Simulation summary

formula & symmetry & theory & result \\
\hline
BaMgPd$_2$ & R-3m, No. 166 & r²SCAN & worst-axis ρ$_{0λ}$ 34.1 ×10⁻¹⁶ Ω m² \\
Mg$_2$Zr$_4$Ti & Cmmm, No. 65 & r²SCAN & worst-axis ρ$_{0λ}$ 37.7 ×10⁻¹⁶ Ω m² \\
Tb$_2$Co$_2$Al & Immm, No. 71 & r²SCAN & worst-axis ρ$_{0λ}$ 24.8 ×10⁻¹⁶ Ω m² \\
Ca$_2$Pd$_3$ & Immm, No. 71 & r²SCAN & worst-axis ρ$_{0λ}$ 35.5 ×10⁻¹⁶ Ω m² \\
Y$_3$Pd$_3$In$_2$Sn & Amm2, No. 38 & r²SCAN & worst-axis ρ$_{0λ}$ 35.2 ×10⁻¹⁶ Ω m² \\
Pa2InSb3 & P-4m2 & r2SCAN+rVV10 & worst-axis ρ$_{0λ}$ 61.6 ×10⁻¹⁶ Ω m² \\
V$_5$Cr$_4$Ga & P4/mmm, No. 123 & r²SCAN & worst-axis ρ$_{0λ}$ 127 ×10⁻¹⁶ Ω m² \\
Nb$_2$VB$_6$ & P6/mmm, No. 191 & r²SCAN & worst-axis ρ$_{0λ}$ 11.1 ×10⁻¹⁶ Ω m² \\
Hf2TiPd & P4/mmm & r²SCAN & worst-axis ρ$_{0λ}$ 16.8 ×10⁻¹⁶ Ω m² \\
Sr$_3$ReO$_6$ & P2$_1$/c, No. 14 & r²SCAN & worst-axis ρ$_{0λ}$ 827 ×10⁻¹⁶ Ω m²; current spin polarisation P 100 % \\
Sc$_4$Sb$_3$ & C2/m, No. 12 & r²SCAN & worst-axis ρ$_{0λ}$ 49.0 ×10⁻¹⁶ Ω m²; current spin polarisation P 1 % \\
ErPt$_2$Sn & P6$_3$/mmc, No. 194 & r²SCAN & worst-axis ρ$_{0λ}$ 25.4 ×10⁻¹⁶ Ω m² \\
Rh$_4$Sn$_3$P & Pm, No. 6 & r²SCAN & worst-axis ρ$_{0λ}$ 42.6 ×10⁻¹⁶ Ω m² \\
NbNi$_5$Ga$_4$ & P4/mmm, No. 123 & r²SCAN & worst-axis ρ$_{0λ}$ 12.7 ×10⁻¹⁶ Ω m² \\
YIr6Si4 & P-6m2 & r²SCAN & worst-axis ρ$_{0λ}$ 32.5 ×10⁻¹⁶ Ω m² \\
Rh$_2$Bi$_3$ & P6$_3$/mmc, No. 194 & r²SCAN & worst-axis ρ$_{0λ}$ 17.2 ×10⁻¹⁶ Ω m² \\
Y$_2$Zr$_4$In$_3$N$_3$ & C2/c, No. 15 & r²SCAN & worst-axis ρ$_{0λ}$ 79.4 ×10⁻¹⁶ Ω m² \\
Ag3NiBr2F6 & C2/m & r2SCAN+U & worst-axis ρ$_{0λ}$ 280 ×10⁻¹⁶ Ω m² \\
ScMgSn & Pnma, No. 62 & r²SCAN & worst-axis ρ$_{0λ}$ 31.4 ×10⁻¹⁶ Ω m²; current spin polarisation P 8 % \\
Sr$_2$RhZrO$_6$ & P-1, No. 2 & r²SCAN & worst-axis ρ$_{0λ}$ 33.6 ×10⁻¹⁶ Ω m²; current spin polarisation P -100 % \\
MgIr2Zn3Ge2 & P3m1 & r²SCAN & worst-axis ρ$_{0λ}$ 193 ×10⁻¹⁶ Ω m² \\
YRh6Ge3Si & P-6m2 & r²SCAN & worst-axis ρ$_{0λ}$ 22.2 ×10⁻¹⁶ Ω m² \\
Sr$_2$PtAlO$_6$ & P-1, No. 2 & r²SCAN & worst-axis ρ$_{0λ}$ 21.0 ×10⁻¹⁶ Ω m² \\
CaCu$_8$Zn$_4$ & I4/mmm, No. 139 & r²SCAN & worst-axis ρ$_{0λ}$ 11.8 ×10⁻¹⁶ Ω m² \\
Lu2NiSn6 & Cmmm & r²SCAN & worst-axis ρ$_{0λ}$ 41.5 ×10⁻¹⁶ Ω m² \\
CrSi$_4$P$_4$ & P1, No. 1 & r²SCAN & worst-axis ρ$_{0λ}$ 60.0 ×10⁻¹⁶ Ω m²; current spin polarisation P -100 % \\
Ca2NiPt3Al4 & P-4m2 & r²SCAN & worst-axis ρ$_{0λ}$ 27.4 ×10⁻¹⁶ Ω m² \\
HfNi$_2$P$_2$ & P-3m1, No. 164 & r²SCAN & worst-axis ρ$_{0λ}$ 15.2 ×10⁻¹⁶ Ω m² \\
CoFeTi$_4$S$_8$ & P-1, No. 2 & r²SCAN & worst-axis ρ$_{0λ}$ 52.7 ×10⁻¹⁶ Ω m²; current spin polarisation P -19 % \\
Sr2Pt3Sn4Ge & P-4m2 & r²SCAN & worst-axis ρ$_{0λ}$ 49.2 ×10⁻¹⁶ Ω m² \\
YAg2Si2 & I4/mmm & r²SCAN & worst-axis ρ$_{0λ}$ 22.1 ×10⁻¹⁶ Ω m² \\
Sc$_4$ZrP$_5$ & Immm, No. 71 & r²SCAN & worst-axis ρ$_{0λ}$ 42.3 ×10⁻¹⁶ Ω m² \\